Compound, Symmetry, Case, Functional, Remark, Result
clean Mo(110) surface, -, "reaction RuCp2 → C10H9Ru* + H* (by C-H scission; RuCp2 = bis(cyclopentadienyl)ruthenium), in-plane cell area 1.12 nm², pressure of the gas 10 Pa", transition-state theory on optB88-vdW//r2SCAN+rVV10, r2SCAN+rVV10 missed its lab check on sticking probabilities; assumes that the H is carried off; crowded by its periodic images; the adsorbed molecule has a nearly broken bond, "log10 of the net turnover frequency in s⁻¹ at 150 °C, neglecting competing reactions 3.9; log10 of the net turnover frequency in s⁻¹ at 250 °C, neglecting competing reactions 4.2; log10 of the net turnover frequency in s⁻¹ at 350 °C, neglecting competing reactions 4.1; log10 of the net turnover frequency in s⁻¹ at 450 °C, neglecting competing reactions 4.1"
wurtzite AlN with Mg on 25% of the cation sites and W on 8.33% of the cation sites, -, "stress-free, one quasi-random Al32Mg12W4N48 cell", r2SCAN+rVV10, -, "ECN of Al 3.8; d_mean(Al), bond length 1.888 angstrom; ECN of W 3.9; d_mean(W), bond length 1.870 angstrom; ECN of Mg 3.8; d_mean(Mg), bond length 2.049 angstrom"
"HfO2(-111) (monoclinic, clean surface)", -, "ordered monolayer of the alcohol C18H38O (R-OH → RO* + H*, R = octadecyl, H* on a surface anion), packing density 4.58 molecules/nm², 2 per supercell", BEEF-vdW on rev-vdW-DF2 geometries, "not checked against measurements; protons moved, so the layer isn't quite the equation's product", monolayer formation energy per molecule from the uncoated substrate and the vapor (negative values favorable) -1.83 eV
gas-phase dissociative ionization e⁻ + Sn(CH2tBu)Cl3 → Sn(CH2tBu)Cl2 + Cl⁺ + 2 e⁻, -, -, ωB97M-V//ωB97X-D3(BJ), not checked against measurements, thermochemical threshold Eth(0 K) 16.76 eV
gaseous AlMe(tBu)⁻, -, "singlet, anion of: (tert-butyl)(methyl)aluminium", ωB97X-D3(BJ), -, zero-point vibrational energy 4.193 eV
Rh, Fm-3m, Pt on Rh's site, PBEsol, this method missed its lab check, "principal value of the isotropic elastic dipole tensor, P (positive = expansive) 2.8 eV"
amorphous In-Ga-Zn oxide (In:Ga:Zn = 1:1:4), -, "Ga atom (with a share of the trapped electrons; neighbours O at 1.83, 1.90 and 1.95 Å; nearest metal Zn at 2.44 Å; 2.75 Å from the defect) at an O vacancy holding one H (charge -1; as H on metal; the missing O was bonded to 2 Ga and 1 Zn; nearest metals Ga at 1.8 Å, Zn at 1.9 Å, Ga at 2.7 Å, Ga at 3.1 Å and Ga at 3.4 Å)", LAK on r2SCAN geometries, "such values missed their lab check; a learned potential made the glass; it may ionize in a larger cell; metals trap two of the electrons, and in HSE06 such forms are almost never as stable as charge +1", C_Q(⁷¹Ga) -18.7 MHz; quadrupolar asymmetry parameter ηQ 0.54
amorphous Al2O3 surface with an OH density of 7.2 nm⁻², -, "reaction [C5H7O2]* + Mo(PhEt)2 → [C5H7O2]Mo(PhEt)* + PhEt (Mo(PhEt)2 = bis(ethylbenzene)molybdenum) at a full inhibitor layer of acetylacetone (enol) (bound by Hacac + OH* → C5H7O2* + H2O; 3.6 per nm²), in-plane cell area 1.11 nm², pressure of the gas 10 Pa", transition-state theory on r2SCAN+rVV10, "not checked against measurements; crowded by its periodic images; from a constrained structure, not a true saddle; one patch of a glass that a learned potential made; the slab has a lower form; the top may be a constrained point on the way into the layer; the true top may be higher; with estimated vibrations", "log10 of the net turnover frequency in s⁻¹ at 150 °C, neglecting competing reactions -22.8; log10 of the net turnover frequency in s⁻¹ at 250 °C, neglecting competing reactions -18.9; log10 of the net turnover frequency in s⁻¹ at 350 °C, neglecting competing reactions -16.2"
amorphous-phase InGaZnO4, -, "In atom (bonded to 5 O; 2.59 Å from the defect) at an O vacancy holding two H (charge +2; as one H on metal and a hydroxyl; the missing O was bonded to 2 In and 1 Ga; nearest metals Ga at 1.8 Å, In at 2.1 Å, In at 3.0 Å, Ga at 3.7 Å and Ga at 3.7 Å)", r2SCAN, "such values missed their lab check, which had only other elements; a learned potential made the glass", ¹¹⁵In quadrupolar coupling constant C_Q 248 MHz; quadrupolar asymmetry parameter ηQ 0.14
"amorphous SiO2 (OH/Si = 1/6, modeled as Si36O75H6)", -, "reaction Si-O + HCl → Si-Cl + H-O of one molecule with one Si-O bond, for one 1.61 Å Si–O bond selected for low product energy, attacked Si coordinated by 4 O, leaving O by 2 Si, Si–O–Si angle 141°", r2SCAN+rVV10, this method missed its lab check on reaction energies; the glass is a bond-switching model, "reaction energy ΔE referenced to the isolated molecule and the bare glass, negative if favorable -0.24 eV"
"amorphous mixed oxide of indium, gallium and zinc in the atomic proportions 3:1:2", -, "Zn atom (bonded to 4 O; to 5 O without the defect; 3.80 Å from the defect) at interstitial H (charge -1; as H on metal; nearest metals Zn at 1.7 Å, Ga at 1.8 Å, In at 2.6 Å, Ga at 3.2 Å and Zn at 3.2 Å)", LAK on r2SCAN geometries, such values missed their lab check; a learned potential made the glass; usually not the lowest form at this charge, ⁶⁷Zn quadrupole coupling C_Q (eQV_zz/h) -19.5 MHz
"fragmentation of surface-bound SiF3CH3 into surface-bound CH3 and SiF3 on the Si-terminated (021) plane of C49-type TiSi2 (a shortest, b longest)", -, -, RPBE//rev-vdW-DF2, not checked against measurements, reaction energy with each species adsorbed separately -0.10 eV
GaP, -, "pair made of Si substituting for Ga and a H interstitial defect, energetically preferred configuration in each charge state", HSE06, the pair may not be bound; not checked against measurements, "thermodynamic transition level ε(+2/0) relative to the valence band maximum at a hydrostatic volumetric strain of -1.5% 0.557 eV; thermodynamic transition level ε(+2/0) relative to the valence band maximum at a hydrostatic volumetric strain of +1.5% 0.654 eV; charge transition level ε(+2/0) relative to the VBM at -2% biaxial strain in the (001) plane, most favorable defect orientation 0.469 eV; charge transition level ε(+2/0) relative to the VBM at +2% biaxial strain in the (001) plane, most favorable defect orientation 0.566 eV; thermodynamic transition level (+2/0) relative to the valence band maximum, uniaxial stress along [110] giving -1% strain, energetically preferred orientation 0.531 eV; thermodynamic transition level (+2/0) relative to the valence band maximum, uniaxial stress along [110] giving +1% strain, energetically preferred orientation 0.604 eV"
an isolated pair of neutral Cu and Ga atoms, -, "lowest electronic state found, relative to the separate atoms", scalar-relativistic LDA, not checked against measurements, interatomic potential energy U(r) at r = 2 Å -2.676 eV
clean Ru(0001) surface, -, "reaction Ru(tmm)(CO)3 → C7H5O3Ru* + H* (by C-H scission; Ru(tmm)(CO)3 = tricarbonyl(trimethylenemethane)ruthenium) at a full inhibitor layer of butanal (bound by butanal → C4H7O* + ½ H2; 3.8 per nm²), supercell area of 1.57 nm²", r2SCAN+rVV10, "the inhibitors move aside, over an unknown barrier", QTAIM charge of the reacting C atom at the transition state -0.37 e; QTAIM charge of the reacting H atom at the transition state -0.03 e
"free-standing wz-ZnO(0001) (bulk space group P6_3mc, thickness of 2 cation layers)", -, "(2×2) cell, F⁻(ads) on the + face, H⁺(ads) on the − face, 2 of each per 36 Å²", r2SCAN+rVV10, not checked against measurements, effective coordination number (ECoN) of cation layer 1 from the positive polar face 4.3; effective coordination number (ECoN) of cation layer 2 from the positive polar face 3.8
"H–Ag pair (neutral atoms, isolated)", -, "energies in the center-of-mass system, collision at zero impact parameter, lowest state found", scalar-relativistic MP2, not checked against measurements, classical turning point at 1 eV 1.109 angstrom; classical turning point at 3 eV 1.031 angstrom; classical turning point at 10 eV 0.882 angstrom; classical turning point at 30 eV 0.704 angstrom; classical turning point at 100 eV 0.508 angstrom; classical turning point at 300 eV 0.3465 angstrom
single O vacancy in the near-interface region of an amorphous Al2O3/(-201)-oriented β-Ga2O3 structure, -, "3.3 Å into the β-Ga2O3 from interface 1, total charge +1, reaction: H in the O vacancy → the vacancy + H on a nearby anion", HISS + transition-state theory with a kT/h prefactor, one path at one site in one model; the products have a lower arrangement; not checked against measurements, "log10 of the reverse-reaction rate per second with zero-point vibrational energy correction, 125 °C 7.5; log10 of the reverse-reaction rate per second with zero-point vibrational energy correction, 400 °C 9.9"
Fe in place of Ga at the 180° domain wall on (10-10) in wurtzite GaN, -, "the zigzag inversion boundary IDB*, charge 0, one defect per 99 Å² of wall", r2SCAN on r2SCAN+rVV10 geometries, not checked against measurements, "binding energy of the defect to the domain wall, positive for attraction 0.072 eV; defect energy offset between the two domains, magnitude 0.000 eV"
CH3CHCH2N(CH3)CH3* → CH3CCH2N(CH3)CH3* + H* on Ni/Si-terminated NiSi(111), -, -, RPBE//rev-vdW-DF2, not checked against measurements, reaction energy with each species adsorbed separately 0.06 eV
YIrGe, Pnma, "r2SCAN-relaxed structure, b < a < c", PBEsol, -, ballistic conductance per unit area across the (111) plane 0.291 ×10¹⁵ S/m²
amorphous MoO3 with 4.1 OH per nm² (a model of molybdenum's native oxide), -, "reaction butanal → C4H7O* + H* (as an enolate), 1.46 nm² cell, gas at 10 Pa", transition-state theory on rev-vdW-DF2//r2SCAN+rVV10, this method missed its lab check on sticking probabilities; one patch of a glass that a learned potential made; with estimated vibrations, log10 of the rate constant from the adsorbed state in s⁻¹ at 250 °C -1.2
reaction Cu(dmap)2* → Cu(CH3N(CH3)CH2C(CH3)O)(dmap)* + H* on Al-terminated θ-CuAl2(001) precovered with 5.5 CH3 per nm², -, "1.83 nm² cell, dmap: 1-dimethylamino-2-propoxide", r2SCAN+rVV10//rev-vdW-DF2, "the same calculation in rev-vdW-DF2 missed its lab check on clean surfaces' barriers; the surface itself rearranges; the layer rearranges into a higher form than its reference, and a lower one may exist", "forward barrier Ea,fwd, referenced to the adsorbed reactant 1.87 eV; TS energy vs. gas-phase reactant -1.93 eV"
GaSb, F-43m, "1/6[11-2](111) slip, glide-set plane, compressed 3% along the slip-plane normal, with the work term of that constant normal stress included in the energy", HSE06 on r2SCAN geometries, not checked against measurements; the cell has little or no gap, "unstable stacking-fault energy, relaxed only along the normal 1257 mJ/m²; γ-surface energy at the full slip vector, atoms relaxed only perpendicular to the slip plane 57.2 mJ/m²"
"aqueous conversion of [NbOF3(OH)2]²⁻ (octahedral, singlet) to [NbO2F3]²⁻ (trigonal bipyramidal, singlet)", -, mass-balanced with liquid-phase water, r2SCAN-D4/SMD//B3LYP-D4 with no outer waters, not checked against measurements, ΔG⦵ at 25 °C 11.6 kJ/mol
gaseous RhMe3⁻, -, "doublet, anion of: trimethylrhodium", ωB97X-D3(BJ), -, length of the shortest bond between central Rh and ligand C 1.997 angstrom; longest center-to-ligand Rh–C distance 2.109 angstrom; smallest C–Rh–C bond angle 94 degrees; widest angle at rhodium between two Rh–C bonds 151 degrees
aqueous [Hf(C3H6NO2)(OH)3(H2O)], -, "octahedral, singlet, ligand bound by 1 amine N and 1 carboxyl O; ligand, in any protonation state: L-alaninate", ωB97M-V/SMD//B3LYP-D4 with 12 explicit outer waters, -, net IAO charge on the outer-sphere waters -0.02 e
gaseous RhCp(OH2)⁺, -, cation of: aqua(cyclopentadienyl)rhodium, ωB97M-V//ωB97X-D3(BJ), -, spin multiplicity of the ground state 2
IrAl, Pm-3m, Co substituting for Al, r2SCAN + defect scattering theory, not checked against measurements; may not be converged with the cell's size; spin-orbit coupling would change it; the functionals differ widely, dρ_0/dc (c → 0) 9.12 μΩ cm per at.%
"(111)-oriented CoSi2 with a bare surface ending in the atomic planes Si, Co, Si", -, "intact adsorbed hexafluoroacetylacetone (enol), 0.91 nm⁻² coverage", r2SCAN on r2SCAN+rVV10 geometries, -, WF after adsorption 5.56 eV
gas-phase DI channel e⁻ + CrO2 → 2e⁻ + CrO⁺ + O, -, -, r2SCAN-D4//ωB97X-D3(BJ), not checked against measurements, thermochemical threshold Eth(0 K) 13.86 eV
gas-phase dissociation YCl2(OiPr)⁺ → YCl2 + OiPr⁺ (rearranged), -, -, ωB97M-V//ωB97X-D3(BJ), not checked against measurements, dissociation energy D_0 1.30 eV